DFT results

amorphous SiO2 with 4.1 OH/nm², reaction [C2H3O2]* + HfCpCl3 → Cl* + [C2H3O2]Hf(C5H5)Cl2 (HfCpCl3 = trichloro(cyclopentadienyl)hafnium) at a full inhibitor layer of acetic acid (bound by AcOH + OH* → C2H3O2* + H2O; 3.4 per nm²), cell footprint 1.45 nm², gas pressure set to 10 Pa by transition-state theory on r2SCAN+rVV10 (remark: not checked against measurements; an unconfirmed saddle; one patch of a glass that a learned potential made; the slab has a lower form; with estimated vibrations) -> activation energy of the reaction from the adsorbed state, from the local Arrhenius slope at 250 °C 1.13 eV, log10(ν / s⁻¹) of the reaction out of the adsorbed state at 250 °C 13.1, log10(k/s⁻¹) from the adsorbed state at 250 °C 2.3, log10(k_rev/s⁻¹) at 250 °C 3.5, log10 of the reactive sticking probability at 250 °C -8.9
amorphous Al2O3 with 7.2 OH/nm², reaction O-H* + MoO2Cl2 → O-MoO2Cl* + HCl at a full inhibitor layer of hexafluoroacetylacetone (enol) (bound by Hhfac + OH* → C5HO2F6* + H2O; 2.7 per nm²), less one molecule per cell,, cell footprint 1.11 nm², gas pressure set to 10 Pa by transition-state theory on r2SCAN+rVV10 (remark: not checked against measurements; one patch of a glass that a learned potential made; the slab has a lower form; with estimated vibrations) -> activation energy of the reaction from the adsorbed state, from the local Arrhenius slope at 400 °C 0.65 eV, log10(ν / s⁻¹) of the reaction out of the adsorbed state at 400 °C 13.2, log10(k/s⁻¹) from the adsorbed state at 400 °C 8.4, log10(k_rev/s⁻¹) at 400 °C 11.3, log10 of the reactive sticking probability at 400 °C -5.3
clean TiN(100), reaction MoCl5 → MoCl4* + Cl* at a full inhibitor layer of butylphosphonic acid (bound by BuPO3H2 → PC4H10O3* + ½ H2; 5.6 per nm²), cell footprint 1.78 nm², gas pressure set to 10 Pa by transition-state theory on r2SCAN+rVV10 (remark: not checked against measurements; a surface atom is drawn up, over an unknown barrier; from a constrained structure, not a true saddle; the adsorbed precursor is ionized, so this holds only at about one per cell; with estimated vibrations) -> activation energy of the reaction from the adsorbed state, from the local Arrhenius slope at 400 °C 5.55 eV, log10(ν / s⁻¹) of the reaction out of the adsorbed state at 400 °C 10.8, log10(k/s⁻¹) from the adsorbed state at 400 °C -30.8
model native oxide of Cu: Cu2O(100), bridging OH coverage 5.6 per nm², reaction O-H* + SiMe2(NMe2)2 → O-SiMe2(NMe2)* + HNMe2 (SiMe2(NMe2)2 = bis(dimethylamino)dimethylsilane), cell footprint 1.43 nm², gas pressure set to 10 Pa by transition-state theory on optB88-vdW//r2SCAN+rVV10 (remark: r2SCAN+rVV10 missed its lab check on sticking probabilities) -> activation energy of the reaction from the adsorbed state, from the local Arrhenius slope at 250 °C 0.89 eV, log10(k/s⁻¹) from the adsorbed state at 250 °C 3.6, log10(k_rev/s⁻¹) at 250 °C -3.5, log10 of the reactive sticking probability at 250 °C -6.0
clean (110) surface of tungsten, reaction Ru(EtCp)2 → C14H17Ru* + H* (by C-H scission; Ru(EtCp)2 = bis(ethylcyclopentadienyl)ruthenium) at a full inhibitor layer of (dimethylamino)trimethylsilane (bound by SiMe3(NMe2) → SiC5H14N* + ½ H2; 2.0 per nm²), cell footprint 1.48 nm², gas pressure set to 10 Pa by transition-state theory on r2SCAN+rVV10 (remark: not checked against measurements; the inhibitors move aside, over an unknown barrier; with estimated vibrations) -> activation energy of the reaction from the adsorbed state, from the local Arrhenius slope at 250 °C 1.17 eV, log10(ν / s⁻¹) of the reaction out of the adsorbed state at 250 °C 12.6, log10(k/s⁻¹) from the adsorbed state at 250 °C 1.4, log10(k_rev/s⁻¹) at 250 °C -1.6, log10 of the reactive sticking probability at 250 °C -11.7
amorphous HfO2 with 6.7 OH/nm², reaction O-H* + Hf(MeCp)2Me(OMe) → O-Hf(MeCp)2Me* + MeOH (Hf(MeCp)2Me(OMe) = methoxo(methyl)bis(methylcyclopentadienyl)hafnium) at a full inhibitor layer of bis(dimethylamino)dimethylsilane (bound by SiMe2(NMe2)2 + H* → SiC4H12N* + C2H7N; 1.7 per nm²), less one molecule per cell,, cell footprint 1.19 nm², gas pressure set to 10 Pa by transition-state theory on rev-vdW-DF2//r2SCAN+rVV10 (remark: not checked against measurements; one patch of a glass that a learned potential made; with estimated vibrations) -> activation energy of the reaction from the adsorbed state, from the local Arrhenius slope at 250 °C 1.10 eV, log10(k/s⁻¹) from the adsorbed state at 250 °C -0.8, log10 of the reactive sticking probability at 250 °C -8.8
wurtzite-type CoO(0001) surface with a bridging OH coverage of 5.7 nm⁻² (model of the native oxide of Co), reaction [C2H3O2]* + MoCl5 → Cl* + [C2H3O2]MoCl4* at a full inhibitor layer of acetic acid (bound by AcOH + OH* → C2H3O2* + H2O; 5.7 per nm²), cell footprint 1.40 nm², gas pressure set to 10 Pa by transition-state theory on r2SCAN+rVV10 (remark: not checked against measurements; from a constrained structure, not a true saddle; its electronic state is in doubt; the adsorbed precursor is ionized, so this holds only at about one per cell; with estimated vibrations) -> activation energy of the reaction from the adsorbed state, from the local Arrhenius slope at 400 °C 0.31 eV, log10(ν / s⁻¹) of the reaction out of the adsorbed state at 400 °C 12.2, log10(k/s⁻¹) from the adsorbed state at 400 °C 9.9, log10 of the gross forward rate per site in s⁻¹ at 400 °C, not corrected for the reverse reaction 3.4
bare Cu(111), reaction SiH2I2 → SiHI2* + H* at a full inhibitor layer of aniline (bound by aniline → C6H6N* + ½ H2; 5.4 per nm²), less one molecule per cell,, 1.48 nm² cell, gas at 10 Pa by transition-state theory on optB88-vdW//r2SCAN+rVV10 (remark: not checked against measurements; from a constrained structure, not a true saddle; the top may be a constrained point on the way into the layer; with estimated vibrations) -> activation energy of the reaction from the adsorbed state, from the local Arrhenius slope at 400 °C 0.74 eV, log10(k/s⁻¹) from the adsorbed state at 400 °C 6.6, log10(k_rev/s⁻¹) at 400 °C 9.1, log10 of the reactive sticking probability at 400 °C -7.4
non-crystalline Si3N4 with 4.3 surface NH2 and 4.3 surface NH per square nanometer, reaction N-H* + Ru(EtCp)2 → N-Ru(EtCp)* + EtCpH (Ru(EtCp)2 = bis(ethylcyclopentadienyl)ruthenium) at a full inhibitor layer of butanal (bound by butanal → C4H8O*; 0.9 per nm²), cell footprint 1.16 nm², gas pressure set to 10 Pa by transition-state theory on rev-vdW-DF2//r2SCAN+rVV10 (remark: not checked against measurements; its edge-sharing tetrahedra may be unusually reactive; one patch of a glass that a learned potential made; the slab has a lower form; with estimated vibrations) -> activation energy of the reaction from the adsorbed state, from the local Arrhenius slope at 250 °C 2.34 eV, log10(k/s⁻¹) from the adsorbed state at 250 °C -9.6, log10(k_rev/s⁻¹) at 250 °C 6.7, Arrhenius desorption energy E_des of the gaseous product, T = 250 °C 0.93 eV, base-10 logarithm of the product desorption rate constant in s⁻¹ at 250 °C 9.5, log10 of the reactive sticking probability at 250 °C -19.8
clean (111) surface of platinum, reaction Mo(NtBu)2(NMe2)2 → C12H29MoN4* + H* (by C-H scission; Mo(NtBu)2(NMe2)2 = bis(tert-butylimido)bis(dimethylamido)molybdenum), cell footprint 1.07 nm², gas pressure set to 10 Pa by transition-state theory on r2SCAN+rVV10 (remark: this method missed its lab check on sticking probabilities; its electronic state is in doubt; with estimated vibrations) -> activation energy of the reaction from the adsorbed state, from the local Arrhenius slope at 250 °C 0.57 eV, log10(ν / s⁻¹) of the reaction out of the adsorbed state at 250 °C 13.0, log10(k/s⁻¹) from the adsorbed state at 250 °C 7.5, log10(k_rev/s⁻¹) at 250 °C 1.6, log10 of the reactive sticking probability at 250 °C 0.0
bare Co(0001), reaction WCl5 → WCl4* + Cl*, 0.84 nm² cell, gas at 10 Pa by transition-state theory on optB88-vdW//r2SCAN+rVV10 (remark: r2SCAN+rVV10 missed its lab check on sticking probabilities; its electronic state is in doubt) -> activation energy of the reaction from the adsorbed state, from the local Arrhenius slope at 250 °C 0.11 eV, log10(k/s⁻¹) from the adsorbed state at 250 °C 11.3, log10(k_rev/s⁻¹) at 250 °C 6.8, log10 of the gross forward rate per site in s⁻¹ at 250 °C, not corrected for the reverse reaction 4.1
AlN(0001) with θ(NH2) = 0.75 and θ(NH3) = 0.25 per top-layer Al atom, reaction N-H* + Mo(NMe2)4 → N-Mo(NMe2)3* + HNMe2 (Mo(NMe2)4 = tetrakis(dimethylamido)molybdenum), cell footprint 1.00 nm², gas pressure set to 10 Pa by transition-state theory on optB88-vdW//r2SCAN+rVV10 (remark: r2SCAN+rVV10 missed its lab check on sticking probabilities; a lower path may exist; crowded by its periodic images; its electronic state is in doubt; the polar slab has an unscreened field) -> activation energy of the reaction from the adsorbed state, from the local Arrhenius slope at 250 °C 1.60 eV, log10(k/s⁻¹) from the adsorbed state at 250 °C -6.4, log10 of the reactive sticking probability at 250 °C -16.7
clean (0001) surface of ruthenium, reaction Hf(NO3)4 → HfN4O12* (with its ring open) at a full inhibitor layer of bis(dimethylamino)dimethylsilane (bound by SiMe2(NMe2)2 → SiC6H17N2* + ½ H2; 1.9 per nm²), cell footprint 1.57 nm², gas pressure set to 10 Pa by transition-state theory on optB88-vdW//r2SCAN+rVV10 (remark: not checked against measurements; the inhibitors move aside, over an unknown barrier; with estimated vibrations) -> activation energy of the reaction from the adsorbed state, from the local Arrhenius slope at 250 °C 0.24 eV, log10(k/s⁻¹) from the adsorbed state at 250 °C 10.8, log10(k_rev/s⁻¹) at 250 °C 2.3, log10 of the reactive sticking probability at 250 °C 0.0
clean (110) surface of molybdenum, reaction MoCp2H2 → C10H11Mo* + H* (by C-H scission; MoCp2H2 = bis(cyclopentadienyl)dihydridomolybdenum) at a full inhibitor layer of acetylacetone (enol) (bound by Hacac → C5H7O2* + ½ H2; 3.3 per nm²), less one molecule per cell,, cell footprint 1.54 nm², gas pressure set to 10 Pa by transition-state theory on r2SCAN+rVV10 (remark: not checked against measurements; the top may be a constrained point on the way into the layer; with estimated vibrations) -> activation energy of the reaction from the adsorbed state, from the local Arrhenius slope at 250 °C 1.59 eV, log10(ν / s⁻¹) of the reaction out of the adsorbed state at 250 °C 11.9, log10(k/s⁻¹) from the adsorbed state at 250 °C -3.4, log10(k_rev/s⁻¹) at 250 °C 9.2, log10 of the reactive sticking probability at 250 °C -13.6